1. trigonal InAl$_{3}$SbAs$_{3}$ (space group P3m1, No. 156), biaxial ε$_{∥}$ = +2%, (0001) plane: r²SCAN computed band gap 0.8 eV
2. monoclinic AsS (arsenic monosulfide) (space group C2/c, No. 15): rev-vdW-DF2 (remark: doubtful) mean electron effective mass 0.63 electron masses
3. monoclinic Na$_{3}$BrI$_{2}$ (space group Cc, No. 9), P1 atomic arrangement with 56% mixed pairs: PBEsol density 2.756 g/cm³, mean distance to the nearest neighbour 2.901 Å, lattice constant a 8.388 Å, lattice constant b 14.64 Å, lattice constant c 8.345 Å, β of the conventional cell 108.7 °
4. tetragonal MgAu$_{5}$P (space group P4/mmm, No. 123): SevenNet-l3i5 (machine-learned potential) volume 18 Å³ per atom